Simulation summary

formula & system & method & remark & result \\
\hline
buckled-dimer Si$_{0.5}$Ge$_{0.5}$(100)p(2×2) surface without adsorbates & surface Ge atom (bonded to 3 Si, and to Ga of the adsorbate; 0.3 Å below the adsorbate-free surface's top heavy atom) beside reacted GaEt3 (split into C4H10Ga (on Ge) and C2H5 (on Si)), coverage 0.82 × 10¹⁴ cm⁻² & r2SCAN ΔSCF on r2SCAN+rVV10 geometries & its lab check passed, but had no case like this; one random arrangement of the alloy; a 3p hole stands in for the 3d one; other products may be lower & binding energy E$_{b}$ of the germanium 3d5/2 level with respect to the vacuum level of the surface without adsorbates (calibrated to one measured line) 33.79 eV; Ge 3d5/2 chemical shift referenced to the substrate's own Ge 3d5/2 line -0.12 eV; initial-state Ge 3d5/2 chemical shift referenced to the substrate signal -0.19 eV; final-state (screening) contribution to the Ge 3d5/2 binding energy shift from the substrate line 0.07 eV \\
bare Ge(100), with buckled dimers (p(2×2)) & surface Ge atom (bonded to 2 Ge, and to N of the adsorbate; 0.2 Å above the adsorbate-free surface's top heavy atom) beside reacted NH (inserted into a surface Ge-Ge bond), coverage 0.78 per nm² & HSE06 ΔSCF on r2SCAN+rVV10 geometries & a 3p hole stands in for the 3d one; other products may be lower & binding energy E$_{b}$ of the germanium 3d5/2 level with respect to the vacuum level of the surface without adsorbates (calibrated to one measured line) 33.70 eV; Ge 3d5/2 chemical shift referenced to the substrate's own Ge 3d5/2 line -0.12 eV \\